Computed values

Ag<sub>4</sub>NiRh (space group #47), on the lattice of RhPdAg4 | DFT-HSE06 (remark: doubtful; without LO-TO splitting) | highest zone-center phonon frequency 175 cm⁻¹
InOSr<sub>3</sub> (space group #221) | DFT-PBEsol (remark: without LO-TO splitting) | highest zone-center phonon frequency 220 cm⁻¹
Re<sub>4</sub>S<sub>4</sub>SeTe<sub>3</sub> (space group #160), +0.5% biaxial strain in the (0001) plane | DFT-r2SCAN (remark: without LO-TO splitting) | highest zone-center phonon frequency 457 cm⁻¹
Al<sub>2</sub>InNP<sub>2</sub> (space group #44) | PET-OMat-S (machine-learned potential) (remark: without LO-TO splitting) | highest zone-center phonon frequency 693 cm⁻¹
PdTa<sub>2</sub> (space group #140) | EAM (force field) (remark: without LO-TO splitting) | highest zone-center phonon frequency 253 cm⁻¹
AuIn<sub>2</sub> (space group #225), -0.5% biaxial strain in the (110) plane | DFT-HSE06 (remark: without LO-TO splitting) | highest zone-center phonon frequency 120 cm⁻¹
Pt2Cu5Ni (space group I4/mmm) | DFT-r2SCAN (remark: without LO-TO splitting) | highest zone-center phonon frequency 256 cm⁻¹
TaRuFe4 (space group F-43m) | DFT-HSE06 (remark: without LO-TO splitting) | highest zone-center phonon frequency 436 cm⁻¹
PtTi<sub>3</sub> (space group #223) | DFT-r2SCAN (remark: without LO-TO splitting) | highest zone-center phonon frequency 308 cm⁻¹
FrK3Cl4 (space group Cmmm) | DFT-r2SCAN (remark: without LO-TO splitting) | highest zone-center phonon frequency 163 cm⁻¹
HfZr3Se6Te2 (space group P3m1), +1.5% biaxial strain in the (0001) plane | r2SCAN+D3(BJ) (remark: without LO-TO splitting) | highest zone-center phonon frequency 250 cm⁻¹
MgNiO<sub>2</sub> (space group #141), -1% biaxial strain in the (001) plane | MACE-MPA-0 (machine-learned potential) (remark: not the ground state; without LO-TO splitting) | highest zone-center phonon frequency 414 cm⁻¹